Simulation summary

According to r2SCAN+rVV10, Pca2₁ HfO<sub>2</sub> with 18.8% Er on cation sites, compensated by vacancies on 4.69% of O sites (zero external stress, random alloy modelled by one Hf<sub>26</sub>Er<sub>6</sub>O<sub>61</sub> SQS) (remark: not checked against measurements; the polar phase is strongly distorted) has a cell length a of 5.201 angstrom, a lattice constant b of 5.091 angstrom and a unit-cell edge c of 5.115 angstrom.
According to PBE0-D3(BJ)/SMD//B3LYP-D4, the aqueous cleavage of the Si-O bond of Si(OSiH3)(OH)F-OSiH3 (a cluster model of SiO2) by HF with H3O⁺ (3 further explicit waters, etchant at 1 mol/L, its parts already together, associative path) (remark: this method missed its lab check; the change with temperature is unreliable) has a log10 of the per-bond transition state theory rate in s⁻¹ at 80 °C with 1 M preformed etchant complex of 2.3.
According to HSE06 on r2SCAN geometries, an In atom (neighbours O at 2.05, 2.09, 2.18, 2.24 and 2.25 Å; nearest metal In at 3.13 Å; 2.4 Å from the defect) at an O vacancy (charge +1; the missing O was bonded to 2 In and 1 Ga; nearest metals Ga at 1.7 Å, In at 1.9 Å, In at 2.4 Å, Zn at 3.2 Å and Zn at 3.3 Å) in melt-quenched amorphous InGaZnO<sub>4</sub> (quench rate 3 K/ps) (remark: a learned potential made the glass; this form is never the stable one in HSE06) has a s contribution to the local spin moment in the PAW sphere of -0.001 electrons, a p-orbital spin population in the atom's PAW sphere of -0.001 electrons and an atomic d spin population ρ<sub>d</sub> within the PAW radius of 0.001 electrons.
At the HSE06-D3(BJ)//r2SCAN+rVV10 level, an inhibitor layer of acetic acid (bound by AcOH + OH* → C2H3O2* + H2O) on amorphous MoO<sub>3</sub> slab with a surface OH density of 4.1 per nm², modeling the native oxide on molybdenum (cell footprint 1.46 nm²) (remark: r2SCAN+rVV10 missed its lab check on layers' densities and losses; one patch of a glass that a learned potential made; the full layer is unfavourable at 200 °C and 100 Pa) shows a ΔE per molecule added, θ = 3.4 → 4.1 nm⁻² of 0.52 eV.
At the LAK level, SrCd<sub>2</sub>Ga<sub>2</sub> in I4/mmm, #139 (after r2SCAN structural relaxation) shows a resistivity–mean free path product for transport along a, constant-λ approximation of 17.5 ×10⁻¹⁶ Ω m², a (ρ₀λ)_c, constant mean free path of 11.5 ×10⁻¹⁶ Ω m² and a product of bulk resistivity and electron mean free path ρ<sub>0λ</sub> (constant λ, conductivity averaged over directions) of 14.9 ×10⁻¹⁶ Ω m².
According to r2SCAN+rVV10, hydroxylated β-Ga2O3(010), with 5.8 terminal OH and 5.8 bridging OH per nm², after replacing 0.7 OH per nm² by Br (1.37 nm² cell) has a ΔV<sub>vac</sub> relative to the unmodified surface, referenced to the bulk-like potential in the slab interior of 0.32 eV.
At the HSE06 on r2SCAN geometries level, an O atom (bonded to 2 Ga and 1 Zn; 3.20 Å from the defect) at interstitial H (charge -1; as H on metal; nearest metals Zn at 1.6 Å, Ga at 1.8 Å, Zn at 2.8 Å, Zn at 2.9 Å and Ga at 2.9 Å) in amorphous multicomponent oxide with In, Ga and Zn cations in a mole ratio of 1:3:2 (remark: such values missed their lab check; a learned potential made the glass; usually not the lowest form at this charge) shows a nuclear quadrupole coupling constant C_Q of ¹⁷O of 5.61 MHz.
According to PBEsol ΔSCF on r2SCAN+rVV10 geometries, a Cl atom (bonded to Ta, and to Rh of the surface; one of 2 alike) of intact adsorbed TaCl5 on clean Rh(111) (surface coverage 1.01 nm⁻²) (remark: its lab check passed, but had no case like this) has a Cl 2p3/2 core-level binding energy relative to E<sub>F</sub> (calibrated against one experimental peak) of 198.82 eV.
At the rev-vdW-DF2 level, *CH<sub>2</sub>CHCH → *CHCHCH + *H over Mo(110) (remark: not checked against measurements) shows a ΔE<sub>rxn</sub> (species adsorbed separately) of -0.43 eV.
At the r2SCAN + Landauer transport level, the fluorite CoSi<sub>2</sub>(111)/CoSi<sub>2</sub>(111) interface (Si termination on both sides) with 8.2 × 10¹⁴ H atoms/cm² (written bottom/top, close-packed rows ∥, the two leads aligned with each other) (remark: this method missed its lab check on sharp joins of pure metals; an idealized interface) shows an area-normalized resistance of 2.52 fΩ m², an average probability of electron reflection of 67.6 % and a Landauer conductance divided by cross-sectional area of 0.2683 ×10¹⁵ S/m².
According to r2SCAN+rVV10//rev-vdW-DF2, CH<sub>3</sub>C(CH<sub>2</sub>)NCHC(ads) → CH<sub>2</sub>C(CH<sub>2</sub>)NCHC(ads) + H(ads) on Si-terminated NiSi<sub>2</sub>(111) (remark: not checked against measurements) has a ΔE<sub>rxn</sub> (species adsorbed separately) of -0.43 eV.
According to optB88-vdW//rev-vdW-DF2, the bimolecular surface reaction of Zn(C<sub>2</sub>H<sub>5</sub>)<sub>2</sub> and IrF<sub>6</sub> adsorbates to Zn(C<sub>2</sub>H<sub>5</sub>)<sub>2</sub>F and IrF<sub>5</sub> adsorbates on the (111) face of iridium (remark: the same calculation in rev-vdW-DF2 missed its lab check; the path may rise further; only an estimate, as no saddle converged; a reactant or product has no intact minimum) has an E<sub>a</sub> relative to separately adsorbed reactants of 0.53 eV.
At the PBE0-D3(BJ) level, the gas-phase reaction Si(iBu)(NMe2)3 → Si(NMe2)3 + iBu shows a reactant Si-C distance to the leaving group of 1.878 angstrom, a total Mayer-Wiberg bond order to the leaving ligand of 0.83, a relaxed bond force constant k<sub>relaxed</sub> for the bond that dissociates of 273 N/m, a q<sub>Bader</sub>(leaving ligand) in the reactant of -0.71 e and an unrelaxed electronic dissociation energy of 418 kJ mol⁻¹.
According to ωB97M-V//ωB97X-D3(BJ), gaseous GaCl(dmp) (name: chloro(3-dimethylaminopropyl)gallium) (remark: not checked against measurements) has an IE_ad of 5.53 eV.
At the B2GP-PLYP-D3(BJ)//ωB97X-D3(BJ) level, the gas-phase dissociative electron attachment e⁻ + GaMe2(OtBu) → GaMe2⁻ + OtBu (remark: not checked against measurements) shows a thermochemical threshold E<sub>th</sub>(0 K) of 3.30 eV.
At the RPBE at r2SCAN's lattice level, a complex of interstitial oxygen and a beryllium atom occupying a silicon lattice site in 4H-carborundum (4H polytype, charge -2, Cs symmetry, local vibrational mode: the 3rd highest of 5, mostly of atoms other than the defect's O and Be, in a phonon gap) (remark: its lab check passed, but had no case like this) shows a vibrational frequency in the harmonic approximation of 692 cm^-1.
At the RPBE level, S in place of an interfacial Sc atom in the Al<sub>3</sub>Sc(111)/Ru(0001) coincidence cell (one solute per 0.87 nm² of interface, lattice-matched at 3:13 surface cells with a 16.1° twist, mismatch strain of 2.7% and 2.7% taken up by Ru) (remark: the same calculation in r2SCAN missed its lab check; an idealized interface, with no sites tried inside the Ru; the conductor would break within itself first) shows an effect of solute on work of separation, per solute atom, Rice-Wang (positive = cohesion-enhancing, negative = embrittling), Ru-side fracture surface carrying the solute of -1.42 eV.
At the harmonic transition-state theory on rev-vdW-DF2 level, the dissociation of adsorbed CH<sub>3</sub>C(CH)N into adsorbed CH<sub>3</sub>CCH and N on the Co/Si-terminated CoSi(100) surface (remark: this method missed its lab check on barriers) shows a log10(k<sub>f</sub>/s⁻¹) at 200 °C of -1.9, a log10(k<sub>f</sub>/s⁻¹) at 300 °C of 0.8, a log10(k<sub>f</sub>/s⁻¹) at 400 °C of 2.7 and a lg(k<sub>rev</sub>/s⁻¹) at 300 °C, site-normalised, unit coverages of 6.6.
At the transition-state theory on r2SCAN+rVV10 level, the reaction O-H* + SiMe3(NMe2) → O-SiMe3* + HNMe2 (SiMe3(NMe2) = (dimethylamino)trimethylsilane) on a-SiO<sub>2</sub> (4.1 OH/nm²) (1.45 nm² periodic slab, gas held at 10 Pa) (remark: this method missed its lab check on sticking probabilities; one patch of a glass that a learned potential made; the saddle may be that of another motion; the slab has a lower form) shows an Arrhenius activation energy for reaction from the adsorbed state (250 °C) of 0.64 eV, a log10(ν / s⁻¹) of the reaction out of the adsorbed state at 250 °C of 11.3, a log10 of the rate constant from the adsorbed state in s⁻¹ at 250 °C of 5.2, a log10 of the reverse rate constant in s⁻¹ at 250 °C of 0.7 and a base-10 logarithm of the reactive sticking coefficient, 250 °C of -3.6.
According to detailed balance with unit sticking on r2SCAN+rVV10//rev-vdW-DF2, AlH<sub>2</sub>(N(CH<sub>3</sub>)<sub>2</sub>) on the Al-terminated Al<sub>3</sub>Ti(110) surface (remark: the same calculation in rev-vdW-DF2 missed its lab check on binding energies; some starts fell apart, so it may be short-lived) has a log10(k<sub>des</sub>/s⁻¹) at 200 °C of -8.1, a log10(k<sub>des</sub>/s⁻¹) at 300 °C of -3.6 and a log10(k<sub>des</sub>/s⁻¹) at 400 °C of -0.4.
At the optB86b-vdW level, a bilayer of H-MoSTe (Te-Mo-S from the bottom) on WSe2 midway between AbA BcB and AbA CaC stacking (stacking listed bottom to top, anions in uppercase, layers strained to a common in-plane lattice constant) (remark: not checked against measurements; sensitive to the choice of valence shells) shows an E − E(AbA BcB) of 12.02 meV per unit cell and a vertical separation between the closest atomic planes of neighboring layers of 3.513 angstrom.
At the rev-vdW-DF2 level, SiHN(CH<sub>3</sub>)<sub>2</sub>_ad → N(CH<sub>3</sub>)<sub>2</sub>_ad + SiH_ad on ZrSi<sub>2</sub>(021) (Si-term., c < a < b) (remark: this method missed its lab check) shows a transition-state energy relative to the adsorbed reactant of 0.34 eV.
According to r2SCAN-D4//ωB97X-D3(BJ), gas-phase PF<sub>3</sub>⁺ formation via e⁻ + Pt(PF<sub>3</sub>)<sub>2</sub> → Pt(PF<sub>3</sub>) + PF<sub>3</sub>⁺ + 2e⁻ (remark: not checked against measurements) has a thermochemical threshold E<sub>th</sub>(0 K) of 13.06 eV.
At the optB88-vdW//rev-vdW-DF2 level, the reaction NH2* + O* → NH* + OH* on Al/Ni-terminated NiAl(110) (remark: not checked against measurements) shows a ΔE<sub>rxn</sub> (species adsorbed separately) of 0.26 eV.